When the sulfur dopant occupying the silicon position next to 3 Ge and 1 Si (site 1) within amorphous Ti0.50(Si,Ge)0.50 in contact with Si0.5Ge0.5 (wide sample 6) is calculated with r2SCAN (VASP, unrelaxed), the segregation energy from the bulk is -1.70 eV and the shift of the electron barrier is -0.298 eV. We ran the mean of r2SCAN and BEEF-vdW on oxygen on a monolayer of Os on Ir on Pt(111) at +8.95% strain (remark: a layer is far from its own lattice) and found that its O adsorption energy at 1/4 ML is -3.72 eV, its upright O vibration at 1/4 ML is 339 cm⁻¹ and its energy of swapping the top two layers under oxygen is -0.095 eV/atom. When Si(001)/SiO2 interfacial As hop (path Si⁰-Si³⁺-O, model B, entry #5, r(Si-Si) = 2.34 Å, θ(Si-O-Si) = 137°, strain +0.4%) is calculated with HSE, the energy change in the hop is 1.92 eV. When B_Si in the film at the a-Ti0.50Si0.50/Si interface (wide sample 4, site 1, coordination: 2 Ti, 4 Si) is calculated with r2SCAN (our DFT code, on VASP's structure), the segregation energy from the bulk is -1.08 eV and the shift of the electron barrier is 0.004 eV. When oxygen adsorbed on a single atomic layer of aluminum on ruthenium (0001) is calculated with r2SCAN (our DFT code, four layers), the O adsorption energy at 1/4 ML is -4.67 eV, the O adsorption energy from 1/4 to 1/2 ML is -4.63 eV, the O adsorption energy from 1/2 to 1 ML is -4.79 eV and the change in work function at 1/4 ML is 0.34 eV. When a Σ5(210) grain boundary in Cu is calculated with LDA (SIESTA, on a learned potential's structure, single-ζ), the specific resistance is 0.14 fΩ m². When O2 on Rh(111), with oxygen at 1/4 ML is calculated with r2SCAN (our DFT code, free layers: 2, k points: 12, layers: 4), the O2 dissociation barrier is 0.00 eV, the O2 dissociative adsorption energy is -3.12 eV and the work function before O2 arrives is 5.71 eV. When the insertion of Al(SiH3) into H3Si-SiH3 is calculated with ωB97M-V (Psi4), the insertion barrier is 35.48 kJ/mol. We ran r2SCAN (CP2K, on a learned potential's structure, mesh ang: 28, transmission mesh ang: 130) on a Ru (11-23) GB with S and Cl co-segregated to interstice 2 and the compressed substitutional site respectively and found that its specific resistance is 0.996 fΩ m². We ran r2SCAN (VASP, on a learned potential's structure, cutoff ev: 450, mesh ang: 32, semicore: True) on the Ru (11-21) grain boundary with C at interstitial site 1 and found that its segregation energy per defect is -0.58 eV and its boundary energy is 0.59 J/m². When Sb hopping along O-Si⁴⁺-O in amorphous SiO2, model C (around 60: Si-O-Si 131° and 129°) is calculated with HSE06 (VASP, on relaxed structures, arrangements: 3, test path: True), the migration barrier is 1.86 eV. We ran HSE on an elementary beryllium jump along O–Si⁴⁺–O in the amorphous SiO2 network (model A, around site 40, intertetrahedral Si–O–Si angles 128° and 128°) and found that its formation energy relative to the atom in crystalline Si is 0.29 eV. We ran r²SCAN on the Sn_Ge substitutional defect with 1 Ti, 2 Ge and 1 Si nearest neighbors at site 3 in plane 1 of Si0.5Ge0.5/a-Ti0.33(Si,Ge)0.67 interface sample 2 and found that its volume added by the dopant is 4.20 Å³, its energy left once the dopant is taken out is -0.0013 eV and its volume change left once the dopant is taken out, in size is 0.10 Å³. When the insertion SnClBr + H3Si–SiH3 → H3Si–SnClBr–SiH3 is calculated with ωB97M-V (Psi4), the insertion barrier is 147.24 kJ/mol. When the insertion of Al(CH3) into H3Si-PH2 is calculated with MP2 (Psi4, basis: jun-cc-pV(Q+d)Z), the reaction energy is -148.47 kJ/mol. When the O–Si(IV)–O pathway for silicon migration at the interface between (110) silicon and SiO2 at a strain of +3.2% (model A, around site 8, 129° and 153° Si–O–Si angles) is calculated with PET-MAD (a learned potential), the energy change in the hop is -0.550 eV and the migration barrier is 0.42 eV.